crystal, symmetry, case, functional, remark, surface energy γ [J/m²]
NaAuSe2, P21/c, "(010) surface, 12.5 Å film", MACE-MPA-0 (machine-learned potential), -, 0.56
Au2CaGa2Sr (11-20) surface, P-3m1, film 6.8 angstroms in thickness, HSE06, doubtful: it includes the strain energy of another functional's geometry, 0.97
Al2FeRu (110) surface, Fm-3m, film 4.1 angstroms in thickness, PET-OMat-S (machine-learned potential), -, 1.89
InGaSe3, Cc, "(010) surface, 6.0 Å film", r2SCAN+D3(BJ)-ATM, -, 0.43